- reaction Ir(MeCp)(cod)* + O* → Ir(cod)* + cyclo[C(CH3)(O)CHCHCHCH]* on Ir(211) precovered with 7.7 O per nm², 1.82 nm² cell, cod: 1,5-cyclooctadiene: RPBE//rev-vdW-DF2 (remark: an adsorbed state may be short-lived; the path may rise further; the barrier may be too low, as DFT didn't follow the whole path; only an estimate, as no saddle converged) transition-state energy relative to the separately adsorbed reactants 4.06 eV
- Langmuir–Hinshelwood step MoO$_{2}$Br$_{2}$* + Si* → MoO$_{2}$Br* + SiBr* on the (110) surface of Mo precovered with 10.7 Si per nm², 1.12 nm² cell: r2SCAN+rVV10//rev-vdW-DF2 (remark: the same calculation in rev-vdW-DF2 missed its lab check on clean surfaces' barriers; an adsorbed state may be short-lived; the surface itself rearranges; only an estimate, as no saddle converged) transition-state energy relative to the separately adsorbed reactants 0.45 eV
- reaction Ru(EtCp)(dmpd)* + O* → Ru(EtCp)* + CH3C(CH2)CHC(CH2)(CH3)O* on Ru(10-15), dmpd: 2,4-dimethylpentadienyl: RPBE//rev-vdW-DF2 (remark: the saddle is only one stage's, and another may be higher; a lower path, on which other bonds change too, may exist; the barrier may be far too high, as the path may not begin at the reactant's lowest pose; DFT didn't follow the whole path) transition-state energy relative to the separately adsorbed reactants 3.93 eV
- surface reaction CH$_{2}$CCCHCHCH* + O* ⟶ CH$_{2}$CCCHCHC* + OH* on the Rh(211) slab: RPBE//rev-vdW-DF2 transition-state energy relative to the separately adsorbed reactants 1.34 eV